Calculations on the (010) surface of Ti2NiAs (space group P21/m) (3.6 Å film) with SG4 yield an E_vac − EF of 3.84 eV. With SCAN+rVV10, we obtain for Zr2RhAu6 (010) (space group C2/m) (5.8 Å thick) an E_vac − EF of 4.76 eV. With DFT (PBEsol), we obtain for a thin film exposing the (0001) face of Li (roughly 15 Å in thickness, outermost Li sites occupied by Ag) an E_vac − EF of 4.07 eV. Calculations on B19 WIr (110) (8.2 Å thick) with DFT (PBEsol) yield an E_vac − EF of 4.63 eV. Calculations on the (110) surface of AgCuSn (space group F-43m) (6.4 Å film) with HSE06 hybrid DFT (remark: doubtful) yield an E_vac − EF of 4.33 eV. With r²SCAN+rVV10, we obtain for NiCu5 (10-10) (space group P-3m1) (8.7 Å thick) an E_vac − EF of 4.60 eV. When ZnO (P63mc) is measured, the work function is 4.6 eV (catalyst support, n-type). With DFT (PBEsol), we obtain for the (110) surface of rock-salt ZnO (space group Fm-3m) (9.1 Å film) an E_vac − EF of 5.19 eV. With r2SCAN meta-GGA, we obtain for the (110) surface of Fe4Co3PtNi2 (space group P4mm) (4.0 Å film) (remark: doubtful) an E_vac − EF of 4.75 eV. With DFT-LDA, we obtain for Zr4SnC2Sb (11-20) (space group P-6m2) (5.1 Å thick) an E_vac − EF of 3.87 eV. With HSE06 hybrid DFT, we obtain for a thin film exposing the (001) face of La3Ni3Ge2 (around 8 Å in thickness, indices relative to the ordered structure's axes, outermost La exchanged for Y) an E_vac − EF of 4.15 eV. Calculations on HfPdSb (010) (space group Pnma) (8.7 Å thick) with DFT (PBEsol) yield an E_vac − EF of 4.20 eV. With DFT (PBEsol), we obtain for CaCu2Al (11-20) (space group R3m) (8.3 Å thick) an E_vac − EF of 3.83 eV. With DFT (PBEsol), we obtain for a neutral F vacancy (site 2 of 2) in a sheet of ReOF2 (calculated in a cell of 32 atoms) (remark: doubtful) an E_vac − EF of 6.52 eV. Calculations on Ti2MoPd (110) (space group Fm-3m) (8.8 Å thick) with HSE06 hybrid DFT yield an E_vac − EF of 4.43 eV. With r2SCAN meta-GGA, we obtain for Co2PtNi3Al6 (100) (space group P2/m) (6.1 Å thick) an E_vac − EF of 4.70 eV. Calculations on YInSn (11-20) (space group P3m1) (6.9 Å thick) with r2SCAN meta-GGA yield an E_vac − EF of 4.25 eV. Calculations on Sc2HfGe2 (100) (space group P4/mbm) (14.2 Å thick) with HSEsol yield an E_vac − EF of 3.64 eV. With DFT-LDA, we obtain for a thin film exposing the (11-20) face of Y2CuAs2 (thickness: approx. 8 Å, indexing: ordered cell) an E_vac − EF of 3.56 eV. With HSE06 hybrid DFT, we obtain for a thin film exposing the (0001) face of CrAl3 (roughly 9 Å in thickness, outermost Al sites occupied by Ga) (remark: doubtful) an E_vac − EF of 4.22 eV. With HSE06 hybrid DFT, we obtain for the (100) surface of Nb8Au (space group I4/mmm) (19.3 Å film) an E_vac − EF of 3.77 eV. With r2SCAN meta-GGA, we obtain for MgZn2Al2 (100) (space group I4/mmm) (5.8 Å thick) an E_vac − EF of 4.16 eV. Calculations on Au3Ag8 (100) (space group C2/m) (8.7 Å thick) with HISS yield an E_vac − EF of 4.14 eV. With DFT-LDA, we obtain for CuPtSb (001) (space group Cmce) (12.9 Å thick) an E_vac − EF of 4.84 eV. With DFT (PBEsol), we obtain for ScPtNiGa (11-20) (space group P-6m2) (8.3 Å thick) an E_vac − EF of 4.36 eV.